First-principles data

Task: estimate the r2SCAN result for N in place of Si at the interface of SiO2 on Si(110), abrupt model (1.59×10¹⁴ per cm²) (remark: another sort of site lies lower; energies inside the oxide are probably several eV too high; an idealized interface; this method failed its lab check).
Answer: energy with respect to the main interfacial site when replacing Si in the silicon interior 2.19 eV, energy change on moving from the main interface site to an interstitial site in the bulk of silicon 1.90 eV, ΔE vs. main interface site (Si site, atomic layer 5 of Si) 2.16 eV, site energy when replacing a host atom in the third silicon atomic layer, with the main interface site taken as zero 2.00 eV, substitutional impurity energy in the first atomic plane of silicon, referenced to the principal interfacial site 0.00 eV and energy difference ΔE (Si site in the bulk-like region of SiO2 minus main interfacial site) 12.86 eV

Q: What does r2SCAN give for a crystalline Re3Hf gate electrode on a-ZrO2 (remark: a learned potential made the glass)?
A: The metal work function after separation from the dielectric is 4.265 eV and the work per unit area to separate the interface without relaxation is 3.840 J/m².

Q: What does HSE06 give for cubic CuBr(110) on tetragonal Ga2AsP(100) [zincblende (110)], fit 3 (remark: this method missed its lab check)?
A: The Ev(CuBr) - Ev(Ga2AsP) is -0.28 eV and the Ec(CuBr) - Ec(Ga2AsP) is 0.13 eV.

Task: estimate the r²SCAN+rVV10 result for Fddd Sc2S3(001) on F-43m ScNiBi(110).
Answer: ideal work of separation 1.00 J/m², minimum distance across the interface d_min 2.26 Å and interfacial dipole energy 0.27 eV

Q: What does HSE06+SOC give for GaSb/InAlAs (93.75% In) (substrate: InAs(001))?
A: The Ec(In0.9375Al0.0625As) - Ec(GaSb) is -0.827 eV, the Ev(GaSb) - Ev(In0.9375Al0.0625As) is 0.611 eV, the calculated energy gap of GaSb is 0.610 eV and the calculated energy gap of In0.9375Al0.0625As is 0.394 eV.

Task: estimate the r2SCAN result for a film of Mo2B on ZnO(000-1).
Answer: interfacial energy 1.01 J/m²

Task: estimate the r²SCAN+rVV10 with HSE06 band edges result for P6/mmm FeSn(0001) on P63mc GaN(10-10) (remark: this method failed a lab check: a barrier's change between two metals on one substrate).
Answer: Schottky barrier to the conduction band 1.28 eV and Schottky barrier to the valence band 1.91 eV

Q: What does r²SCAN+rVV10 give for the Ti(0001)/YAlO3(100) interface (remark: this method failed its lab check)?
A: The ideal work of separation is 2.54 J/m², the interfacial work of adhesion (bounded above by 2γ of the metal) is 2.54 J/m² and the wetting angle θ is 87 degrees.

Q: What does r²SCAN+rVV10 with HSE06 band edges give for a bilayer with ZrSeS on top of Mo0.25W0.75Te2 (remark: unreliable, as it has next to no gap; this method failed a lab check: barrier for holes)?
A: The Ev(Mo0.25W0.75Te2) - Ev(ZrSeS) is 1.286 eV.

Task: estimate the r²SCAN+rVV10 result for I4/mmm WSi2(001) on P21 HfZrO4(001) [ferroelectric hafnia (100)] (remark: this method failed a lab check: work of separation).
Answer: ideal work of separation 2.13 J/m²

Task: estimate the r²SCAN+rVV10 result for cubic TaIr3(100) on a cubic FeSi(100) substrate (remark: this method failed a lab check: work of separation).
Answer: ideal work of separation 5.17 J/m²

Q: What does r²SCAN+rVV10 with HSE06 band edges give for triclinic HfZrO4(001) [baddeleyite (001)] on cubic BaTe(100)?
A: The Ev(HfZrO4) - Ev(BaTe) is -2.80 eV and the Ec(HfZrO4) - Ec(BaTe) is 0.53 eV.